DFT results

Compound	Space group	Method	Remark	Result
cubic IrSeBr	F4̄3m	HSE06 hybrid DFT	-	calculated band gap 1.9 eV
Lu4C3	I-43d	HSE06 hybrid DFT	-	calculated least direct gap 1.21 eV
monoclinic NaVTeO₆	P2₁	HSE06 hybrid DFT	-	calculated least direct gap 3.18 eV
monoclinic Rb₂CrF₄	P2₁/c	r2SCAN+U+rVV10	the magnetic order is undecided	largest atomic moment 3.03 μB; magnetisation 0.36 T; lead of parallel spins over the best other order 0.0 meV per magnetic atom